{"formula": "Ga₂₄NbB₇N₃₂", "sg": "P1", "xc": "hybrid DFT (HSE06)", "remark": "the magnetic order is undecided", "total magnetic moment per atom [μB/atom]": 0.03}
{"formula": "HgSn₁₂Se₂₄", "sg": "R3̄", "xc": "DFT-PBEsol", "modulus of rigidity (G) [GPa]": 12, "Young modulus [GPa]": 30}